[HSE06+D3(BJ)//r2SCAN+rVV10] a 4-atom Nb cluster on bare MgO(100), unreacted with the surface (remark: the same calculation in r2SCAN+rVV10 missed its lab check): energy of the heaped or upright form relative to the flat-lying form = 1.71 eV